First-principles data

When Mg6ZnO7 in I4/mmm is calculated with GGA-PBEsol, the hole conductivity effective mass (directional harmonic mean) is 0.825 m_0, the GH is 117.3 GPa, the VRH Young's modulus is 284.5 GPa, the stiffness matrix element C11 is 332.2 GPa and the stiffness matrix element C12 is 59.85 GPa. When Ga2Al3P4As in Imm2 is calculated with r2SCAN+D4, the hole conductivity effective mass (directional harmonic mean) is 0.292 m_0. We ran r²SCAN on Na4HClBr2 in P2/m and found that its hole conductivity effective mass (directional harmonic mean) is 2.295 m_0. When LuAlCO in P63mc is calculated with r²SCAN, the hole conductivity effective mass (directional harmonic mean) is 0.575 m_0.